* V2O3F (space group Amm2): r2SCANh r²SCANh bandgap Eg 1.16 eV
* RbK₂Au₃Sb₂ (space group #166): r2SCAN+rVV10 volumetric mass density 6.88 g cm⁻³, cohesive energy of the solid 2.98 eV per atom
* chromium borate (space group #167): a test of r2SCAN+U's magnetic order (no splitting calculated) average altermagnetic spin splitting (HSE06) 0.000 eV
* AsCl₂F (space group #11): r2SCAN+D4 cell volume per atom 26.3 Å3/atom
* K₂HfS₃ (space group #12), gap: HSE06, wavelength: 589, thickness: 500: r2SCAN with independent particles and HSE06's gap, where absorption reaches 1 per μm (remark: by direct transitions alone, 0.18 eV above the indirect gap) absorption onset (α = 1 μm⁻¹) 3.62 eV
* Pt6TlGe (space group I-42m): r²SCAN shear modulus μ 28 GPa, elastic modulus 82 GPa
* MnInSn (space group #129): r²SCAN magnetic moment per atom 0.00 μB/atom
* NiRh (space group #123): GGA-PBEsol calculated bandgap 0.00 eV
* BiTeBr (space group Pnma): HSE calculated Eg^dir 1.81 eV; vs experiment: BiTeBr (P3m1): smallest direct gap = 0.59 eV (absorption edge)
* W₆FeP₂ (space group #115): r²SCAN cell volume per atom 14.7 Å3/atom
* ordered Sn₀.₅Ge₀.₅Se (space group #160): GGA-PBE volumetric mass density 5.59 g cm⁻³, energy above the lowest-energy combination of other phases 15 meV/atom, cohesive energy of the solid 3.35 eV per atom
* SbAs₂ (space group #164): r²SCAN shear modulus μ 20 GPa, elastic modulus 51 GPa
* GdRuBe₄ (space group #187): r²SCAN magnetic moment per atom 1.32 μB/atom
* GdMg₄Cu₂Au₂ (space group #139): r²SCAN cell volume per atom 18.3 Å3/atom
* (SOCl2)(PO2Cl3) (space group Cm): r2SCAN+D4 formation energy from the elements -0.88 eV per atom
* ordered Sr₀.₅Ca₀.₅AuSi (space group #187): r²SCAN shear modulus μ 43 GPa, elastic modulus 107 GPa
* Co₃Pt (space group #139): r²SCAN volumetric mass density 12.72 g cm⁻³, energy above the lowest-energy combination of other phases 40 meV/atom, cohesive energy of the solid 5.04 eV per atom, electronic density of states at the Fermi level N(EF) 0.71 per eV per atom
* MoPt₃ (space group #59): r²SCAN cell volume per atom 15.2 Å3/atom
* TlBaSe2 (space group I-42m): r2SCAN+rVV10 formation energy from the elements -1.36 eV per atom
* RbFe₂Ni₃As₂ (space group #166): r²SCAN formation energy from the elements -0.25 eV per atom
* Sr₂MnFeO₅ (space group #107): r²SCAN maximum on-site magnetic moment 3.46 μ_B, saturation magnetization 0.00 T, min(E_non-FM) − EFM -192.5 meV per magnetic atom
* MnIBr (space group #31): r²SCAN formation energy from the elements -0.97 eV per atom
* Ta₃BeB₈ (space group #42): r²SCAN cell volume per atom 8.9 Å3/atom
* Be2MnI6 (space group Ibam): r2SCAN+U+rVV10 formation energy from the elements -0.68 eV per atom